Compound & Symmetry & Theory & Remark & Result \\
\hline
LiCuZr4S8 & F-43m & PBEsol & doubtful & DOS within ~0.4 eV of EF 0.366 states/eV per atom \\
MnFePtPd & Pmmm & PBE & not the ground state & total magnetic moment per atom 1.9 μB per atom \\